First-principles data

GdNb2O6 in P-1, #2
functional: DFT-r2SCAN
VBM offset between the two spin channels: 4.10 eV
opposite-spin CBM relative to the overall CBM: 0.12 eV

K2AmTeO6 in Fm-3m, #225
functional: DFT-r2SCAN
VBM offset between the two spin channels: 0.58 eV
opposite-spin CBM relative to the overall CBM: 1.93 eV

perovskite BaUS3
functional: r2SCAN+rVV10
VBM offset between the two spin channels: 1.59 eV
opposite-spin CBM relative to the overall CBM: 1.05 eV

PuNCl in R-3m, #166
functional: r2SCAN+rVV10
VBM offset between the two spin channels: 0.71 eV
opposite-spin CBM relative to the overall CBM: 1.08 eV

CeYCu2O2Se2 in P4mm
functional: DFT-r2SCAN
VBM offset between the two spin channels: 1.02 eV
opposite-spin CBM relative to the overall CBM: 0.37 eV

K6FeF12 in R-3
functional: r2SCAN+U
VBM offset between the two spin channels: 0.84 eV
opposite-spin CBM relative to the overall CBM: 3.43 eV

LiCeEuSe3 in Cmcm
functional: r2SCAN+rVV10
VBM offset between the two spin channels: 1.84 eV
opposite-spin CBM relative to the overall CBM: 0.19 eV

Ag2HgHF6 in Pc, #7
functional: DFT-r2SCAN
VBM offset between the two spin channels: 0.23 eV
opposite-spin CBM relative to the overall CBM: 1.07 eV